Calculated properties

## Si-Ge bond oxidation by H2O2 + HF in water (SiGe, cluster model Si(OH)3-GeH3), stepwise oxidation by 1 molar preassociated etchant with 3 added explicit waters
r2SCAN-D4/SMD//B3LYP-D4 results
remark: this method missed its lab check
G_rel of the reactant complex (RC) at 25 °C, with the infinitely separated reactants set to zero: 5.7 kJ/mol
G(adduct intermediate) − G(separated reactants) at 25 °C: 50.5 kJ/mol
Gibbs free energy of TS2 relative to separated reactants (Ge–O formation, Si–Ge cleavage, O–O cleavage and 3 H transfers, 25 °C): 48.7 kJ/mol
Gibbs free energy of the product complex relative to the separated reactants at 25 °C: -475.5 kJ/mol

## cleavage of the Zr-O bond in ZrF3-OSi(OH)3 (a model cluster for Zr silicate) by aqueous HCl, pathway with the new ligand coordinating to the metal first, 3 additional explicit waters, preformed etchant complex at 1 mol/L
LC-ωPBE-D3(BJ)/SMD//B3LYP-D4 results
remark: this method missed its lab check; includes the metal's uptake of water; the metal may hold too few waters; forms with a further bridge, which can be much lower, were left out
G_rel of the reactant complex (RC) at 25 °C, with the infinitely separated reactants set to zero: -63.1 kJ/mol
Gibbs free energy of the first transition state (Zr-Cl bond formation) relative to the separated reactants at 25 °C: -20.6 kJ/mol
G_rel of the 1st intermediate (intact bond, new metal-bound group other than H2O, T = 25 °C, referenced to separated reactants): -51.1 kJ/mol
ΔG(IM2) relative to isolated reactants (bond unbroken, new metal-bound group other than H₂O, T = 25 °C): -63.3 kJ/mol
Gibbs free energy change from the isolated reactants to transition state 3 (zirconium–oxygen bond scission) at 25 °C: -37.4 kJ/mol
Gibbs free energy of the product complex relative to the separated reactants at 25 °C: -64.2 kJ/mol

## attack of two HF on the Si–N bond of Si(OSiH3)2(NH2)–NHSiH3 (SiON cluster model) in water, reactants plus 3 explicit H2O, preformed etchant complex conc. 1 M, associative mechanism
r2SCAN-D4/SMD//B3LYP-D4 results
remark: this method missed its lab check
G_rel of the reactant complex (RC) at 25 °C, with the infinitely separated reactants set to zero: 0.2 kJ/mol
G(TS1) − G(separated reactants) for Si–F bond formation with H transfer at 25 °C: 7.4 kJ/mol
relative free energy ΔG of the adduct IM1 at 25 °C (separated reactants taken as zero): -36.1 kJ/mol
Gibbs energy ΔG at 25 °C of transition state 2 (2 hydrogen transfers) referenced to infinitely separated reactants: -22.5 kJ/mol
relative free energy at 25 °C of the adduct formed as the second intermediate, with the sum of the isolated reactants set to zero: -22.3 kJ/mol
ΔG(INT3, adduct) vs. separated reactants at 25 °C: -80.2 kJ/mol

## Ge-Si bond oxidation by H2O2 + NH3 in water (SiGe, cluster model GeH2(OH)-SiH3), stepwise oxidation by 1 molar preassociated etchant with 3 added explicit waters
LC-ωPBE-D3(BJ)/SMD//B3LYP-D4 results
remark: this method missed its lab check
G_rel of the reactant complex (RC) at 25 °C, with the infinitely separated reactants set to zero: 23.6 kJ/mol
Gibbs free energy of the first transition state (Si-O bond formation) relative to the separated reactants at 25 °C: 56.1 kJ/mol
free energy of the intermediate before bond cleavage with respect to the isolated reactants at 25 °C: 47.4 kJ/mol
Gibbs energy of the second transition state relative to the separated reactants (Ge-O forms, Ge-Si breaks, O-O breaks and 2 H transfers, 25 °C): 100.9 kJ/mol
Gibbs free energy of the product complex relative to the separated reactants at 25 °C: -417.7 kJ/mol

## aqueous-phase rupture of the Hf–N linkage in HfF3-NH2, a molecular model of surface-oxidised hafnium nitride, by water alone, model with 3 extra explicit waters, bond hydrolysis in pure water
DLPNO-CCSD(T)/CBS//B3LYP-D4 plus ωB97M-V/SMD solvation results
remark: this method missed its lab check; includes the metal's uptake of water; the metal may hold too few waters
G_rel of the reactant complex (RC) at 25 °C, with the infinitely separated reactants set to zero: -156.2 kJ/mol
ΔG(separated reactants → TS) at 25 °C for Hf–N rupture: -110.4 kJ/mol
Gibbs free energy of the product complex relative to the separated reactants at 25 °C: -157.6 kJ/mol